+2 charged peroxide defect (self-trapped holes) in amorphous indium gallium zinc oxide (In:Ga:Zn = 1:3:2), within a few Å of an O site at EV, initially d(O–Ga) = 1.84, 1.86 Å and d(O–Zn) = 1.97 Å by r2SCAN (remark: a learned potential made the glass; not checked against measurements, and a related check on crystals missed; one site in one model; the holes would rather be in the valence band) => (+2/0) charge transition level below the CBM 1.81 eV, (+2/0) charge transition level above the VBM -0.10 eV
O_i in a-In-Ga-O (In:Ga = 1:5), site optimized at q = 0 to a peroxide unit, with Ga neighbors 1.91 and 2.07 Å from one O and 1.98 and 2.29 Å from the other by HSE06 (remark: a learned potential made the glass; not checked against measurements, and a related check on crystals missed; a single hole may be bound too weakly; one site in one model) => (0/-1) charge transition level below the CBM 0.87 eV, (-1/-2) charge transition level below the CBM 1.39 eV, acceptor ionization energy (0/-1) 2.33 eV, (-1/-2) charge transition level above the VBM 1.81 eV
peroxide defect formed by hole self-trapping (charge state +2) in a-InGaZnO4, on atoms up to a few Å from a valence-band-edge O atom initially bound to Ga at 1.87 Å and to Zn at 1.94 and 2.07 Å by r2SCAN (remark: a learned potential made the glass; not checked against measurements, and a related check on crystals missed; one site in one model; the holes would rather be in the valence band) => (+2/0) charge transition level below the CBM 1.37 eV, (+2/0) charge transition level above the VBM -0.01 eV
fluorine incorporated in place of oxygen in an amorphous oxide of In, Ga and Zn in the atomic ratio 1:2:1, at an O site with original bond lengths of 1.84 and 1.87 Å (Ga–O) and 2.33 Å (Zn–O) by HSE06 (remark: a learned potential made the glass; not checked against measurements; one site in one model; includes a lasting rearrangement of the glass) => (+1/-1) charge transition level below the CBM -0.70 eV